Simulation summary

[LAK] CoFeLa₂O₆ (No. 12) (remark: doubtful: it includes the strain energy of another functional's geometry): relative energy E_rel (reference: P-1 ordering) = 55.99 meV/atom